First-principles data

formula, space group, case, method, result
Sr2BaTeO6, R3, -, HSEsol, net magnetization 0.0 μB per atom
chalcopyrite AlAgTe2, -, -, r²SCAN+rVV10, mass per unit volume 5.35 g/cm3; decomposition energy ΔEd (compound minus competing phases) -32 meV atom⁻¹; cohesive energy of the solid 3.38 eV per atom
NaNbB2O6, P-31c, -, r2SCAN meta-GGA, E_f -2.6 eV per atom
KMn4Sb3, P4/mmm, transition: Néel, "r²SCAN linear response, Monte Carlo", Néel temperature from linear-response theory 267 K